Formula; Symmetry; Case; Theory; Remark; Relative energy taking the P-62m atomic ordering with 50% unlike-species pairs as zero [meV per atom]
Al6CoGe2; P-62m, hexagonal; ordered, space group P-62m, 42% unlike pairs; hybrid DFT (HSE06); doubtful: it includes the strain energy of another functional's geometry; 167.3
Zr3Ru3Si2Ge; P-62m; P-62m order with 42% unlike pairs; HSE03; doubtful: it includes the strain energy of another functional's geometry; -52.53
Zr6GeBi2; P-6, hexagonal; -; TM; doubtful: it includes the strain energy of another functional's geometry; 102.9
Zr6GeSb2; P-62m; P-62m order with 42% unlike pairs; PET-MAD-S 1.6 (machine-learned potential); doubtful: a label or description may not fit the structure that was computed; 77.20